Calculated properties

| Compound | System | Functional | Remark | Energy of the transition state relative to the gas-phase reactant [eV] |
|---|---|---|---|---|
| dissociation of adsorbed Ir(CH₂CHCH₂)₃ into adsorbed Ir(CH₂CHCH₂)₂(CH₂CCH₂) and H on CH₂CHCH₂-precovered Ir(111) (3.1 CH₂CHCH₂ per nm²) | slab area 1.61 × 10⁻¹⁴ cm² per cell | RPBE//rev-vdW-DF2 | any barrier to entering the layer is left out | 2.70 |
| SiH₂Cl₂* → SiHCl₂* + H*, Ni/Si-terminated NiSi(111), 1.9 Me-amd nm⁻² precoverage | 1.54 nm² cell, Me-amd: N,N'-dimethylacetamidinate | r²SCAN+rVV10//rev-vdW-DF2 | the same calculation in rev-vdW-DF2 missed its lab check on clean surfaces' barriers; the barrier may be too high, as the path starts above the reactants' lowest state; the layer rearranges into a higher form than its reference, and a lower one may exist; the search may have missed a lower arrangement of the layer; the saddle is mainly another motion than the bond's breaking | -0.06 |